fluorinated hexagonal wurtzite (P6_3mc) ZnO(10-10) with 11.9 F/nm², reaction Zn(OCH3)2* → Zn vacancy + Zn(OCH3)2(g) at a top Zn atom (originally bonded to 4 F and 1 O), surface unit cell of 1.34 nm² by ωB97M-V//r²SCAN+rVV10 (remark: not checked against measurements; the surface is metastable, as it has a lower form) => E_des(etch product) 3.51 eV
alpha-AlF3 (01-12) slab with one surplus AlF3 formula unit on the surface, reaction AlI2* + F* → AlFI2(g) at the added Al atom (originally bonded to 5 F), surface unit cell of 1.92 nm² by RPBE//r²SCAN+rVV10 (remark: not checked against measurements; a state may be metastable) => E_des(etch product) 1.15 eV
YF3(010), reaction Y(TMEDA)* + 3 F* → Y vacancy + YF3(TMEDA)(g) (TMEDA = tetramethylethylenediamine) at a top Y atom (originally bonded to 8 F), 1.66 nm² cell by HSE06-D3(BJ)//r²SCAN+rVV10 (remark: not checked against measurements) => E_des(etch product) 5.05 eV
(100) surface of HfF4, reaction Hf(NMe2)3* + F* → Hf vacancy + HfF(NMe2)3(g) at a top Hf atom (originally bonded to 6 F), surface unit cell of 1.52 nm² by HSE06-D3(BJ)//r²SCAN+rVV10 (remark: not checked against measurements; a state may be metastable) => E_des(etch product) 2.79 eV
fluorinated m-ZrO2(-111) with 18.0 F/nm², reaction Zr(py)2* + 4 F* → Zr vacancy + ZrF4(py)2(g) (py = pyridine) at a top Zr atom (originally bonded to already come out onto the surface, 6.4 Å from its site, and has 6 F), rebuilt surface, 1.33 nm² simulation cell by HSE06-D3(BJ)//r²SCAN+rVV10 (remark: not checked against measurements; crowded by its periodic images; includes a rearrangement of the surface; the surface has many rebuilt forms, and lower ones may exist; the surface is metastable, as it has a lower form) => E_des(etch product) 3.94 eV
(100) surface of HfF4, reaction Hf(CH3COO)* + 3 F* → Hf vacancy + HfF3(CH3COO)(g) at a top Hf atom (originally bonded to 6 F), surface unit cell of 1.52 nm² by rev-vdW-DF2//r²SCAN+rVV10 (remark: not checked against measurements) => E_des(etch product) 3.44 eV
β-ZrF4 (-111) surface, reaction ZrCl4* → Zr vacancy + ZrCl4(g) at a top Zr atom (originally bonded to 6 F), surface unit cell of 1.80 nm² by ωB97M-V//r²SCAN+rVV10 (remark: not checked against measurements; a state may be metastable) => E_des(etch product) 1.61 eV
fluorine-passivated α-Al2O3(0001) with 15.3 fluorine atoms per nm², reaction Al(CH3)* + 2 F* → Al vacancy + AlF2(CH3)(g) at a top Al atom (originally bonded to 3 O and 3 F), surface unit cell of 1.37 nm² by ωB97M-V//r²SCAN+rVV10 (remark: not checked against measurements) => E_des(etch product) 3.45 eV